## CdO (P63/mmc), (0001) surface, 9.5 Å film
r2SCAN results
surface energy per unit area: 0.64 J m⁻²
lab value: CdO (Fm-3m): mean surface energy 0.5 J/m² (rough surface enthalpy from heat of dissolution of powder, heat of solution calorimetry)

## Pb₂SeTe (I4₁/amd, tetragonal), neutral vacant Pb site, 32-atom supercell
r2SCAN+rVV10 results
remark: doubtful: the moment doesn't fit the electron count, so bands are partly filled on this k-mesh
total magnetic moment per cell: 0.812 μB
largest atomic spin magnetic moment: 0.157 μB

## NaCl-type NpSe, (110) facet, film thickness 6.0 Å
r2SCAN results
net magnetic moment μ: 2.21 μB per atom

## Ba3Hf2ZrO9 (P-3m1), neutral Ba vacancy (site 2 of 2), 45-atom cell
HLE16 results
total magnetic moment per cell: 2 μB
largest atomic spin magnetic moment: 0.132 μB

## MgAuZn₂ (I4̄m2, tetragonal), (100) facet, film thickness 10.1 Å
rev-vdW-DF2 results
remark: doubtful: it includes the strain energy of another functional's geometry
surface energy per unit area: 1.04 J m⁻²

## 3R-AgInO₂, Re substitutional on In, sublattice concentration 1/7
PBEsol results
substitution energy E_sub: 1.95 eV

## Cu2CdGeSe2Te2 (C2), Si substituting for Ge, 1 in 4
PBEsol results
substitution energy E_sub: -0.16 eV

## BaHfS₃ (Cmcm, orthorhombic)
PBEsol results
remark: without LO-TO splitting
top zone-centre optical mode: 326 cm-1

## MoNi3 (P63/mmc), neutral Ni vacancy, 24-atom cell, Ni-rich
PET-OMat-S (machine-learned potential) results
defect formation enthalpy ΔHf: 1.72 eV

## InGa₅P₂As₄ (Pmm2, orthorhombic), neutral Ga-on-As antisite defect (site 3 of 4), 24-site supercell, all Δμ = 0 relative to the elemental phases
r2SCAN results
defect formation enthalpy ΔHf: 1.85 eV

## Hg₃Zn₂Te₅ (R3m, rhombohedral), (112̄0) facet, film thickness 9.0 Å
HSE06 results
surface energy per unit area: 0.15 J m⁻²

## Co₃Cu₂ (R3̄m, rhombohedral), (101̄1) facet, film thickness 8.5 Å
MEAM (force field) results
surface energy per unit area: 1.78 J m⁻²

## TiMo₃Se₅Te₃ (P1, triclinic), neutral Se self-interstitial, 24-atom supercell
vdW-DF-cx results
electronic density of states near the Fermi level (within about 0.4 eV): 0.383 states/eV per atom

## MgPtSn (P6̄2m, hexagonal)
PBEsol results
elastic stiffness constant C33: 93.87 GPa
elastic stiffness constant C44: 44.68 GPa
isotropic Poisson ratio (VRH): 0.349
speed of sound (longitudinal, polycrystalline): 3.882 km s⁻¹
isotropic aggregate VS: 1.870 km s⁻¹
Debye temperature ΘD from the average sound velocity: 234.9 K

## Ba₂SrGe₆ (Immm, orthorhombic), (100) facet, film thickness 7.0 Å
PBEsol results
surface energy per unit area: 0.68 J m⁻²

## Mn₂Ni₄Zn₃ (C2/m, monoclinic)
PET-OMat-S (machine-learned potential) results
mean atomic volume: 12.2 Å3/atom